Calculated properties

We ran harmonic transition-state theory on rev-vdW-DF2 on the reaction chd* → cyclo[CH2CHCHCHCHCH]* + H* on Ru(0001) precovered with 0.6 cymene per nm² (1.59 nm² cell, chd: 1,3-cyclohexadiene, cymene: p-cymene) (remark: this method missed its lab check on clean surfaces' barriers; any barrier to entering the layer is left out; may be too fast, as any rise to the separated fragments isn't counted) and found that its log10 of the reaction probability per collision from the gas (300 °C, if the layer doesn't block it) is 0.0.